Simulation summary

crystal	space group	functional	result
KBe$_2$AsH$_2$	Cmcm	HSE	theoretical band gap 3.1 eV
Y$_3$ScSe$_6$	R$\bar{3}$	r2SCAN+rVV10	mean Bader basin volume (Y) 15.8 Å³; mean Bader basin volume (Sc) 10.6 Å³; mean Bader basin volume (Se) 36.4 Å³
TiCo3Zn2	Cmmm	r²SCAN	largest spin moment within a sphere 1.26 μB; best other order less best altermagnet -40 meV per magnetic atom
ThAs$_2$	Pnma	r²SCAN	field gradient Vzz (Th) -3.19 ×10²¹ V/m²; field gradient's asymmetry (Th) 0.01; quadrupole coupling size (Th) 240 MHz; highest NQR line (Th) 71.9 MHz
Cu$_2$CdSiTeS$_3$	Cm	r²SCAN	electrons per atom (filled shells, Cu 3d) 9.8; band centre from the valence band top (filled shells, Cu 3d) -1.85 eV; electrons per atom (filled shells, Cd 4d) 10; band centre from the valence band top (filled shells, Cd 4d) -9.10 eV; electrons per atom (filled shells, Si 3p) 2.3; electrons per atom (filled shells, Te 5s) 1.8
Pt$_3$IrS$_8$	R$\bar{3}$m	r2SCAN+rVV10	reflectance (450 nm) 41 %; reflectance (550 nm) 37 %; reflectance (633 nm) 35 %; reflectance (650 nm) 34 %
LaAlS$_3$	P2$_1$/c	r²SCAN	electron mass (along b) 0.52 m_e; electron mass (at 8° from c) 0.82 m_e; electron mass (at 8° from the normal to the bc plane) 7.8 m_e
C$_{14}$H$_{28}$Cu$_2$O$_{20}$	P$\bar{1}$	r2SCAN+rVV10	bulk over shear modulus 2.28; longitudinal sound speed 5.13 km/s; transverse sound speed 2.70 km/s; mean sound speed 3.02 km/s; Debye temperature 446 K; minimum lattice thermal conductivity 1.4 W/(m K)
Tl2HgSiF6	C2/m	r2SCAN shifted to the HSE06 gap	onset of direct absorption at 1 per μm 4.30 eV; theoretical onset above band gap 0.97 eV; onset of direct absorption at 10 per μm 4.34 eV; direct absorption at 589 nm 0.00 per μm; efficiency of an ideal solar cell 0.5 μm thick by direct absorption 0.0 %
ScMgCuAg	F$\bar{4}$3m	r²SCAN	states at the Fermi level per eV per atom of its element (Sc 3d) 1.31; states at the Fermi level per eV per atom of its element (Cu 3d) 0.10; states at the Fermi level per eV per atom of its element (Ag 4d) 0.056
K$_3$YIn$_2$O$_6$	C2/m	r²SCAN	distance to the next valence band 0.01 eV
LaPt$_2$Zn$_5$	Immm	r²SCAN	permittivity at 633 nm (ε1) -15; permittivity at 633 nm (ε2) 16
La8Co2Ni	Cm	r²SCAN	net moment 0.0 μB/atom
Ho$_2$Cr$_2$C$_3$	C2/m	r²SCAN	electrons per atom (filled shells, Ho 5d) 2.0; electrons per atom (filled shells, Cr 3d) 5.0; band centre from the Fermi level (filled shells, Cr 3d) -2.77 eV; electrons per atom (filled shells, C 2p) 3.2; band centre from the Fermi level (filled shells, C 2p) -3.62 eV
Gd$_5$Sn$_3$O	P6$_3$/mcm	r²SCAN	mean Bader basin volume (Gd) 19.6 Å³; mean Bader basin volume (Sn) 37.9 Å³; mean Bader basin volume (O) 14.3 Å³
Tl$_3$La$_3$HfS$_8$	R$\bar{3}$m	r2SCAN+rVV10 shifted to the HSE06 gap	refractive index at long wavelengths 2.51; electronic permittivity 6.30; refractive index at 589 nm 2.72; birefringence at long wavelengths 0.014; birefringence at 589 nm 0.036; onset of direct absorption at 1 per μm 2.82 eV